compound	system	theory	remark	result
SiH3SiH2 adsorbed on Mo(110) precovered with 7.1 F per nm²	1.12 nm² cell	optB88-vdW//rev-vdW-DF2	the same calculation in rev-vdW-DF2 missed its lab check on clean surfaces; the layer rearranges into a higher form than its reference, and a lower one may exist; an adsorbate has partly split	ΔE_form (ref. SiH4(g) and H2(g)) -2.64 eV; change in adsorbate binding energy from the clean surface (positive = weakened, negative = strengthened) -0.55 eV
CH3N(CH3)CH2C(CH3)(O)O adsorbed on the Cu(111) surface	-	r²SCAN+rVV10//rev-vdW-DF2	the same calculation in rev-vdW-DF2 missed its lab check	formation energy referenced to gas-phase CH4, NH3, H2O and H2 4.89 eV
CHNH2(ads) on TaSi2(10-12) with Si termination	-	optB88-vdW//rev-vdW-DF2	the same calculation in rev-vdW-DF2 missed its lab check; the surface itself rearranges	ΔEf (vs. CH4(g), NH3(g), H2(g)) 0.75 eV
adsorbed oxygen atom on a ruthenium (0001) surface already bearing 2.5 acetylacetonate groups per square nanometer	1.59 nm² cell, acac: acetylacetonate	RPBE//rev-vdW-DF2	the same calculation in rev-vdW-DF2 missed its lab check on clean surfaces	ΔE_form (ref. H2O(g) and H2(g)) -0.31 eV
Cu(CF3C(O)CC(CF3)O)(cod) adsorbed on Al-terminated θ-CuAl2(001)	cod: 1,5-cyclooctadiene	rev-vdW-DF2	this method missed its lab check; some starts fell apart, so it may be short-lived	formation energy referenced to solid Cu and gas-phase CH4, H2O, HF and H2 15.10 eV
CH2CC(C)CHCHC adsorbed on the Ni/Si-terminated NiSi(111) surface	-	rev-vdW-DF2	this method missed its lab check	ΔE_form (ref. CH4(g) and H2(g)) 8.91 eV
BCl2 adsorbed on the Ir(111) surface	-	rev-vdW-DF2	this method missed its lab check	ΔEf (vs. HCl(g), BH3(g), H2(g)) -3.26 eV
F on O's site in amorphous In-Ga oxide (In:Ga = 3:1)	mean over sites, Fermi level at the conduction band minimum, against ½F2 and ½O2	r²SCAN	a learned potential made the glass; not checked against measurements; some sites trap no further electrons	charged-state formation energy (q = +1) -1.27 eV
SiFI2 adsorbed on Si-terminated t-MoSi2(112)	-	RPBE//rev-vdW-DF2	the same calculation in rev-vdW-DF2 missed its lab check	formation energy referenced to gas-phase HF, SiH4, HI and H2 -2.69 eV
Ti(C6H6)(ads) on TiSi(210) (Si-term., b < c < a)	-	r²SCAN+rVV10//rev-vdW-DF2	the same calculation in rev-vdW-DF2 missed its lab check	formation energy relative to Ti(s), CH4(g) and H2(g) 5.87 eV
N on O's site in amorphous In-Ga-Zn oxide (In:Ga:Zn = 1:2:1)	at an O site originally bonded to Ga at 1.82 Å, Ga at 1.85 Å, Ga at 2.09 Å, Fermi level at the conduction band minimum, against ½N2 and ½O2	HSE06	a learned potential made the glass; not checked against measurements, and a related check on crystals missed; one site in one model	charged-state formation energy (q = -1) 3.45 eV
O2 interstitial in amorphous Ga-Zn oxide with a cation ratio of Ga:Zn = 1:5	average over void-adjacent sites, EF = EC, referenced to gas-phase O2	HSE06 (relaxed in HSE06)	a learned potential made the glass; not checked against measurements, and a related check on crystals missed; without dispersion	charged-state formation energy (q = 0) 0.85 eV; charged-state formation energy (q = -1) -0.11 eV; charged-state formation energy (q = -2) -0.80 eV
CH3CH(CH3)NH adsorbed on Al/Ni-terminated NiAl(110)	-	rev-vdW-DF2	this method missed its lab check	ΔEf (vs. CH4(g), NH3(g), H2(g)) 1.38 eV
RhCl(CO) on Rh(111) with 3.0 preadsorbed Cl atoms per nm²	1.01 nm² surface supercell	optB88-vdW//rev-vdW-DF2	the same calculation in rev-vdW-DF2 missed its lab check on clean surfaces	formation energy referenced to solid Rh and gas-phase CH4, H2O, HCl and H2 0.24 eV; change in adsorbate binding energy from the clean surface (positive = weakened, negative = strengthened) -0.01 eV
an interstitial N2 molecule in amorphous In-Zn oxide (In:Zn = 1:2)	at a site beside a void where it rests at charge 0 as an N2 molecule, with N bonded to no metal, and N bonded to Zn at 2.39 Å, Fermi level at the conduction band minimum, against N2 gas	DD-PBE0	a learned potential made the glass; not checked against measurements; without dispersion; one site in one model; includes a lasting rearrangement of the glass	charged-state formation energy (q = 0) 1.72 eV
F on O's site in amorphous Ga2O3	at an O site originally bonded to Ga at 1.81 Å, Ga at 1.89 Å, Ga at 1.90 Å, Fermi level at the conduction band minimum, against ½F2 and ½O2	r²SCAN	a learned potential made the glass; not checked against measurements; one site in one model; the ion has left its site, so it's more like an interstitial near a neutral vacancy	charged-state formation energy (q = -1) 0.18 eV
interstitial chlorine in amorphous indium gallium zinc oxide (In:Ga:Zn = 5:1:6)	at a site where it rests at charge -1 as a chloride ion, with Cl bonded to Zn at 2.44 Å, Zn at 2.49 Å, In at 2.63 Å, In at 2.68 Å, Fermi level at the conduction band minimum, against ½Cl2	DD-PBE0	a learned potential made the glass; not checked against measurements; one site in one model	charged-state formation energy (q = -1) 0.00 eV
CHCHC adsorbate on Ni-terminated δ-Ni2Si(100) (lattice axes b < a < c)	-	RPBE//rev-vdW-DF2	the same calculation in rev-vdW-DF2 missed its lab check	ΔE_form (ref. CH4(g) and H2(g)) 4.66 eV
Hf(cyclo[CCHCHCHCH]) adsorbed on Hf/N-terminated HfN(100)	-	optB88-vdW//rev-vdW-DF2	the same calculation in rev-vdW-DF2 missed its lab check; the program warned about an electronic state	formation energy relative to Hf(s), CH4(g) and H2(g) 5.34 eV
Ru(cyclo[C(CHCH3)CHCHCHCH]) adsorbed on Al-terminated RuAl(100) precovered with 7.4 Al per nm²	1.07 nm² surface supercell	rev-vdW-DF2	this method missed its lab check on clean surfaces	formation energy relative to Ru(s), CH4(g) and H2(g) 5.39 eV; change in adsorbate binding energy from the clean surface (positive = weakened, negative = strengthened) -1.20 eV
CH3C(O)CHC(CH2)O on the silicon-terminated IrSi(011) surface, Miller index referred to axes b < a < c	-	optB88-vdW//rev-vdW-DF2	the same calculation in rev-vdW-DF2 missed its lab check	ΔEf (vs. CH4(g), H2O(g), H2(g)) 3.55 eV
defect of charge +2 consisting of holes self-trapped as a peroxide in an amorphous oxide of indium, gallium and zinc in the atomic ratio 3:1:2	on atoms within a few Å of an O site at the top of the valence band, originally bonded to Zn at 1.97 Å, Zn at 1.99 Å, In at 2.09 Å, Zn at 2.17 Å, Fermi level at the conduction band minimum, against the perfect film	r²SCAN	a learned potential made the glass; not checked against measurements, and a related check on crystals missed; one site in one model; the holes would rather be in the valence band	charged-state formation energy (q = +2) 2.59 eV
H interstitial near the Al2O3/GaN(0001) interface	3.7 Å into the amorphous Al2O3 from interface 1, the Ga face, (0001), of GaN against Al2O3, bonded to 1 O at charge +1, bonded to 1 Al at charge -1, Fermi level at the VBM of GaN, against H2 molecules	r²SCAN	one site in one model; not checked against measurements	ΔHf (q = 0) 2.29 eV; ΔHf (q = -1) 2.83 eV
interstitial H in amorphous In-Ga-Zn oxide (In:Ga:Zn = 1:1:4)	mean over 5 sites with 3 Zn around the hydroxyl's O, Fermi level at the conduction band minimum, against ½H2	HSE06	a learned potential made the glass; not checked against measurements	charged-state formation energy (q = +1) -0.73 eV
missing silicon atom near the interface of pseudomorphic Si0.75Ge0.25 on Si(001)	3.4 Å into the Si0.75Ge0.25 from interface 1, at a site bonded to 4 Si, Fermi level at the VBM of Si0.75Ge0.25, against Si	HSE06	one site in one model; a nearby site is lower; a lower state of another sort isn't counted; not checked against measurements	ΔHf (q = 0) 3.88 eV; ΔHf (q = -1) 4.50 eV
SiH adsorbed on W(110)	-	rev-vdW-DF2	this method missed its lab check	ΔE_form (ref. SiH4(g) and H2(g)) -1.68 eV
amorphous indium gallium oxide (In:Ga = 1:1 in atomic ratio) with interstitial oxygen	at a site where it rests at charge 0 as a peroxide ion, with O bonded to Ga at 1.96 Å, Ga at 2.01 Å, and O bonded to Ga at 1.89 Å, Fermi level at the conduction band minimum, against ½O2	HSE06 (relaxed in HSE06)	a learned potential made the glass; not checked against measurements, and a related check on crystals missed; one site in one model	charged-state formation energy (q = 0) 1.12 eV; charged-state formation energy (q = -1) 0.45 eV; charged-state formation energy (q = -2) -0.81 eV
interstitial H defect in the near-interface region of an Al2O3/4H-SiC(0001) stack	3.7 Å into the amorphous Al2O3 from interface 1, the Si face, (0001), of 4H-SiC against Al2O3, bonded to 1 O at charge +1, bonded to 2 Al at charge -1, Fermi level at the VBM of 4H-SiC, against H2 molecules	r²SCAN	one site in one model; not checked against measurements	ΔHf (q = 0) 2.21 eV
CH2NC(CH3)NC adsorbed on Ni(111)	-	optB88-vdW//rev-vdW-DF2	the same calculation in rev-vdW-DF2 missed its lab check	ΔEf (vs. CH4(g), NH3(g), H2(g)) 4.66 eV
fluorine substituting for oxygen in amorphous indium gallium oxide with In:Ga = 1:2	O site originally coordinated by two Ga (1.81, 1.86 Å) and one In (2.06 Å), Fermi level at the CBM, referenced to ½F2 and ½O2	DD-PBE0	a learned potential made the glass; not checked against measurements; one site in one model	charged-state formation energy (q = +1) 0.25 eV
CHNH2(ads) on Mo3Si(110) with Si termination	-	optB88-vdW//rev-vdW-DF2	the same calculation in rev-vdW-DF2 missed its lab check	ΔEf (vs. CH4(g), NH3(g), H2(g)) 0.82 eV
substitutional Cl at the O site in a-InGaZnO with In:Ga:Zn = 2:2:1	O site with Zn–O = 1.91 Å and In–O = 2.14, 2.18, 2.25 Å before defect formation, EF = E_CBM, chemical potentials from ½Cl2 and ½O2	DD-PBE0	a learned potential made the glass; not checked against measurements; one site in one model	charged-state formation energy (q = +1) 2.47 eV; charged-state formation energy (q = -1) 3.17 eV